Ga vacancy near the interface of amorphous Al2O3 on amorphous InGa3Zn2O8, z = 2.2 Å into amorphous InGa3Zn2O8, with z = 0 at interface 1 | HSE06 (remark: one site in one model; a metastable level; the defect moves or rebonds away from this site; this method missed its lab check) | Et − Ev (-2/-3), a-InGa3Zn2O8 1.48 eV
complex of one oxygen vacancy and 2 fluorine atoms near the a-HfO2/a-InGa3Zn2O8 interface, z = 1.0 Å into amorphous HfO2, with z = 0 at interface 1 | TASK (remark: one site in one model; a metastable level in HSE06; the glass itself may hold the carrier; the same calculation in HSE06 missed its lab check) | Et − Ev (+2/+1), a-InGa3Zn2O8 0.53 eV